First-principles data

| Crystal | System | Method | Remark | Fermi contact coupling of 17O at the atom carrying the most spin, charge state -1 [MHz] |
|---|---|---|---|---|
| Zn_Si near the a-SiO₂/a-InGaZnO₄ interface | within a-SiO₂, 0.5 Å beyond interface 2, first shell of 4 O | HSE06 | one site in one model; this method missed its lab check | -56.4 |